K2HfRuO6 (Fm-3m, cubic) by MACE-MPA-0 (machine-learned potential) → bulk modulus 151 GPa
CoNi5 (Amm2) by PET-OMat-S (machine-learned potential) → bulk modulus 199 GPa
InCuS2 (R-3m, rhombohedral) by MACE-MPA-0+D3(BJ) (machine-learned potential) → bulk modulus 65 GPa; vs observed: InCuS2 (chalcopyrite, I-42d): bulk modulus 71.1 GPa
KIn3I4 (Cmmm, orthorhombic) by SevenNet-0 (machine-learned potential) → bulk modulus 15 GPa
Ni3AuO (Pm-3m) by PET-MAD-S 1.6 (machine-learned potential) → bulk modulus 208 GPa
Hf2Nb3MoN6 (Amm2) by SevenNet-0 (machine-learned potential) → bulk modulus 295 GPa
MgSn2Br6 (C2/m, monoclinic) by DFT-LDA → bulk modulus 30 GPa
Ca2OF2 (P-3m1) by SevenNet-l3i5 (machine-learned potential) → bulk modulus 81 GPa
CsNbS2 (P-6m2, hexagonal) by vdW-DF-C09 → bulk modulus 81 GPa
Hf2S3 (C2/m, monoclinic) by DFT (r2SCAN) → bulk modulus 91 GPa
MoV2Ge (Ama2) by PET-OMat-S (machine-learned potential) → bulk modulus 188 GPa
Li2RaGeSe4 (I-42m) by DFT (PBEsol) → bulk modulus 36 GPa
Hf2MnFeIr2Al2 (P-4m2, tetragonal) by DFT (PBEsol) → bulk modulus 211 GPa
V2MoGe2 (P4/mbm, tetragonal) by hybrid DFT (HSE06) → bulk modulus 205 GPa
ZnAu5P (P4/mmm, tetragonal) by PET-OMat-S (machine-learned potential) → bulk modulus 110 GPa
Ba7In3O2 (Cmmm, orthorhombic) by DFT (r2SCAN) → bulk modulus 33 GPa
Sc4AgZn2Al (C2/m, monoclinic), C2/m ordering by PET-MAD-S 1.6 (machine-learned potential) → bulk modulus 74 GPa
Li3LuAs2 (P-3m1, trigonal) by SevenNet-l3i5 (machine-learned potential) → bulk modulus 58 GPa
CsUF6 (R-3) by hybrid DFT (HSE06) → bulk modulus 7 GPa
Pd6Au5Cd (P2/m, monoclinic) by DFT (r2SCAN) → bulk modulus 156 GPa
lithium gallium disulfide (LiGaS2) (I-42d, tetragonal) by DFT (r2SCAN) → bulk modulus 48 GPa
Pt5Li (P4/mmm), on the lattice of Pt5Cu by PET-OMat-S (machine-learned potential) → bulk modulus 117 GPa
Cu2AuIn (P4/mmm, tetragonal) by PET-OMat-S (machine-learned potential) → bulk modulus 109 GPa
BaEr2MnO5 (Immm) by rigid-ion Morse (force field) → bulk modulus 121 GPa
Pb4SnSTe4 (I4/mmm, tetragonal) by PET-OMAD-S (machine-learned potential) → bulk modulus 41 GPa
Mo4Pd3Pt (Fmm2, orthorhombic) by MACE-MPA-0 (machine-learned potential) → bulk modulus 235 GPa
HgAlSbSe (R3m) by DFT (PBEsol) → bulk modulus 51 GPa
MnCo2In3 (P4/mmm, tetragonal) by DFT (r2SCAN) → bulk modulus 78 GPa
Pb4ZnSe4Te (P3m1, trigonal) by PET-OMAD-S (machine-learned potential) → bulk modulus 41 GPa
Rh3Zn2In (P4/mmm, tetragonal) by hybrid DFT (HSE06) → bulk modulus 181 GPa
NaLiSn2Cl6 (R3) by MACE-MPA-0 (machine-learned potential) → bulk modulus 7 GPa
Sr4PdCuZn2 (P-6m2, hexagonal) by r2SCAN+D3(BJ) → bulk modulus 25 GPa